Simulation summary

| compound | space group | system | method | remark | result |
|---|---|---|---|---|---|
| amorphous Ta4N with one Ta atom replaced by V | - | averaged over sites | r²SCAN | not checked against measurements; a learned potential made the glass; sites were chosen for an easy hop of the host's atom | energy gained on bringing a Ta vacancy from far away to a neighbouring site -0.21 eV; energy barrier for hopping into an adjacent Ta vacancy 0.86 eV; relative activation energy for vacancy hopping vs Ta (barrier difference less binding) 0.29 eV |
| gaseous NiOI | - | name: iodooxonickel | G0W0@ωB97X-D3(BJ)//ωB97X-D3(BJ) | not checked against measurements | binding energy of occupied level 19, counted from the highest, with levels of like energy grouped 28.2 eV; binding energy of occupied level 20, counted from the highest, with levels of like energy grouped 31.0 eV |
| Fe5 cluster adsorbed on clean MgO(100) | - | no chemical reaction with the support | PBEsol | the same calculation in r2SCAN+rVV10 missed its lab check; the flat form isn't level | E_upright/heaped − E_flat -1.74 eV |
| substitutional carbon (C_O) with additional hydrogen near the a-Al2O3/a-InGaZn4O7 heterointerface | - | 0.3 Å deep in a-Al2O3, measured from interface 1 | HSE06 | one site in one model | M_tot (spin) for charge state +2 1 Bohr magnetons; peak single-atom spin from Hirshfeld population analysis, on C, in the +2 charge state 0.45 Bohr magnetons |
| wurtzite AlN | P63mc | Ta on Al's site, charge +1, 1 unpaired electron, no free-carrier scattering, 1e20 defects/cm³, averaged over directions | r2SCAN + T-matrix and Boltzmann transport | this method missed its lab check on dopants that give free carriers; leaves out scattering by the defect's spin or reorientation; the force constants are rough | κ_lat at 300 K with the defects modeled as pure mass disorder 122 W m⁻¹ K⁻¹ |
| beta-trisilicon tetranitride | - | C at the Si position (C(Si)), μ_tot(q = -1) = 1 μB, μ_tot(q = -2) = 0 μB | HSE06 | one charge is never the lowest (negative U); from an extrapolated curve; such barriers missed their lab check, and real ones can be far lower | classical activation energy for hole capture at charge -2, from the CC diagram 1.31 eV |
| amorphous In-Ga-Zn oxide (In:Ga:Zn = 1:4:1) | - | O atom (bonded to 2 Ga and 1 Zn; 3.55 Å from the defect) at interstitial H (charge -1; as a hydroxyl; nearest metals Zn at 2.4 Å, Ga at 2.4 Å, Ga at 2.4 Å, Ga at 2.5 Å and Ga at 2.7 Å) | LAK on r2SCAN geometries | such values missed their lab check; a learned potential made the glass; metals trap two of the electrons, and in HSE06 such forms are almost never as stable as charge +1; includes a lasting rearrangement of the glass | oxygen-17 quadrupolar coupling C_Q 3.91 MHz |
| B at the coincidence interface of Cu(111) with Ta-terminated rock-salt TaN(111) | - | substituting for Cu 0.6 Å from the interface plane, one solute atom per 0.72 nm², matched at 13:9 surface cells, rotated by 13.9°, TaN strained by -2.3% and -2.3% | r²SCAN | not checked against measurements; an idealized interface, with no sites tried inside the TaN; the partner has distorted | energy of the segregated solute minus that of the solute on an interstitial site in bulk Cu -1.14 eV |
| cubic Y2O3 | Ia-3 | Si on Y's site, charge +2, spin 1/2, on the Y site with 6 O at a mean 2.28 Å, about C1 symmetry, nucleus: Si with 4 O at 1.68 to 1.69 Å, part of the defect, 2.97 Å from the atom with the most spin | r2SCAN on HSE06 geometries | the isotropic part lacks core polarization | A_iso(²⁹Si) 3.86 MHz; ²⁹Si dipolar hyperfine coupling T (A∥ = a_iso + 2T) -0.49 MHz |
| zirconium trialuminide | I4/mmm | isolated 0.83 nm thick (101) slab, D0_23 structure, 17-layer slab, both surfaces Al-terminated, cut plane 0.49 Å above the next Al layer | r²SCAN | - | electronic density of states at the Fermi energy, N(EF) 0.552 states/(eV atom) |
| SiC | P63mc | Nb on Si's site at the C core of the basal 90° Shockley partial, 4H polytype, Burgers vector 1/3⟨1-100⟩, line along ⟨11-20⟩, glide plane (0001), core structure: glide set, with the single-period reconstruction, one defect per 12.3 Å of line | r²SCAN | this method missed its lab check in Si | defect–dislocation binding energy at EF = EV + 0.51 eV, positive for attraction 1.46 eV; defect–dislocation binding energy at EF = EV + 2.07 eV, positive for attraction 3.09 eV |
| interstitial O in amorphous In-Ga-Zn oxide (In:Ga:Zn = 2:1:2) | - | at a site where it rests at charge 0 as a peroxide ion, with O bonded to Ga at 1.97 Å, In at 2.24 Å, and O bonded to Zn at 1.98 Å, Zn at 2.00 Å, Zn at 2.43 Å | HSE06 (relaxed in HSE06) | a learned potential made the glass; not checked against measurements, and a related check on crystals missed; the RPA puts such levels lower in energy; one site in one model; a lower form exists; includes a lasting rearrangement of the glass | (0/2−) CTL below the CBM 0.85 eV |
| reactant complex of the gas-phase silylation Mo(N(CH3)2)4 + SiH2Cl2 → Mo(N(CH3)2)3(SiHCl2) + HN(CH3)2 | - | spin-zero state | PBE0-D3(BJ)//ωB97X-D3(BJ) | not checked against measurements | 298 K enthalpy referenced to the isolated reactants -17.8 kJ/mol |
| water-induced In–As bond scission in aqueous In(OH)2(H2O)-AsH2 (a molecular model of InAs) | - | pure-water hydrolysis, 4 explicit water molecules added | ωB97M-V/SMD//B3LYP-D4 | this method missed its lab check; in ωB97M-V/SMD it lies below a neighboring minimum, so is no barrier from that side; includes the metal's uptake of water; the metal may hold too few waters | ΔG‡(TS2) with respect to the separated reactants for In–As bond scission at 25 °C 37.6 kJ/mol |
| pristine Mo(110) | - | band of the Si-H stretch of SiH bonded to four Mo (one mode per cell) at the reacting site before the step SiH2* → SiH* + H* (earlier: SiH4 dissociates at its bond to H, then the fragment gives H to the face), computational cell 1.1 nm² in area | rev-vdW-DF2 | such values missed their lab check in r2SCAN+rVV10 | vibrational frequency in the harmonic approximation 2111 cm^-1 |
| RhH(PF3)4* → Rh(PF3)4* + H* on Rh(111) precovered with 1.9 PF3/nm² | - | slab area 1.57 × 10⁻¹⁴ cm² per cell | harmonic transition-state theory on rev-vdW-DF2 | this method missed its lab check on clean surfaces' barriers; may be too fast, as any rise to the separated fragments isn't counted | log10(k1/s⁻¹), forward step, T = 200 °C 12.1; log10(k1/s⁻¹), forward step, T = 300 °C 12.3; log10(k1/s⁻¹), forward step, T = 400 °C 12.4; base-10 logarithm of the reaction probability per incident gas molecule at 300 °C, if not blocked by the layer 0.0 |
| B4 zinc monoxide | - | vacancy–Ag defect pair (V(O)–Ag(Zn)), μ_tot(q = +2) = 1 μB, μ_tot(q = +1) = 0 μB | DD-r2SCAN | - | generalized coordinate change ΔQ, charge states +2/+1 6.76 amu^½ Å; max. atomic displacement, +2/+1 0.58 Å |
| monolayer SnS in the SnS-type structure | - | at +2% strain along the zigzag axis with the other axis held, in a form that is relaxed from a start with the two planes slid opposite ways, and the metals close together between the chalcogens, on the polar form's lattice | PBEsol | not checked against measurements | E_tot w.r.t. the polar form 447.69 meV per 4-atom cell |
| amorphous GeSe2 | - | reaction Se-Se + HCl → Se-Cl + H-Se of one molecule with one Se-Se bond, at one 2.44 Å bond picked as typical, with the attacked Se bonded to 1 Ge and 1 Se, and the leaving Se to 1 Ge and 1 Se at an angle of 93° to the bond | transition-state theory on r2SCAN+rVV10 | not checked against measurements; a learned potential made the glass; other bonds change too; the gap nearly closes, so one determinant may be unreliable; no tunnelling or back reaction | log10(A/s⁻¹) at 900 °C (ZPE term included in A) 12.2 |
| inward hopping of O at the Ru (10-11) facet | - | 4.5 at./nm² of adsorbed O (3 per simulation cell), surface-to-subsurface migration of the weakest-bound atom between its most stable sites, final depth up to 2.15 Å, others as surface spectators | BEEF-vdW on rescaled rev-vdW-DF2 geometries | not checked against measurements | energy barrier for the entire pathway, neglecting zero-point vibrational energy 2.95 eV |
| hafnium zirconate | Pc | vacancy–Sr defect pair (V(O)–Sr(Hf)), polar orthorhombic phase, Hf and Zr in alternate (001) planes, charge +1, spin 1/2, on the O site with 2 Hf and 1 Zr at a mean 2.11 Å, about C1 symmetry, nucleus: Zr with 7 O at 2.06 to 2.29 Å, 2.09 Å from the atom with the most spin | PBEsol on HSE06 geometries | this charge is never the stable one; the isotropic part lacks core polarization | ⁹¹Zr anisotropic hyperfine coupling constant b (A∥ = a + 2b) 0.40 MHz |
| amorphous In-Ga-Zn oxide (In:Ga:Zn = 5:1:6) | - | 13 O atoms (those within 4 Å of the defect) at interstitial H (charge -1; as H on metal; nearest metals Zn at 1.6 Å, In at 2.0 Å, Zn at 2.4 Å, Zn at 2.6 Å and Zn at 3.2 Å) | r²SCAN | not checked against measurements; a learned potential made the glass; usually not the lowest form at this charge; includes a lasting rearrangement of the glass; without the cell's charged background, about 0.2 eV higher per unit of positive charge | initial-state ⟨EB(defect) − EB(no defect)⟩ for the O 1s level of the same atoms -0.07 eV |
| glassy GeSe | - | reaction Ge-Se + HF → Ge-F + H-Se of one molecule with one Ge-Se bond, site selected as typical, Ge–Se distance 2.4 Å, first shell of 4 Se for the attacked Ge and 2 Ge for the leaving Se, Ge–Se–Ge = 98° | r2SCAN+rVV10 | a learned potential made the glass | ΔE_ZPE (free gas + empty glass → pre-reactive complex) 0.04 eV; zero-point vibrational energy correction to the reaction energy (isolated molecule and bare glass as reactants) 0.00 eV |
| hexagonal boron nitride | - | O–C defect pair (O(N)–C(N)), at the measured lattice, charge +1, spin 1/2, about Cs symmetry, nucleus: B with 1 N at 1.40 Å, 1 C at 1.49 Å and 1 O at 1.49 Å, 1.49 Å from the atom with the most spin | HSE06 | in a test radical the isotropic part was over 25% off the all-electron value | a_iso(¹¹B) -21.3 MHz; dipolar hyperfine coupling T of ¹¹B (A∥ = a_iso + 2T) -3.02 MHz |